First-principles data

We ran rigid-ion Morse (force field) on tetragonal Ba₃Fe₂O₆ (I4/mmm) (remark: without LO-TO splitting) and found that its highest zone-center phonon is 600 cm-1.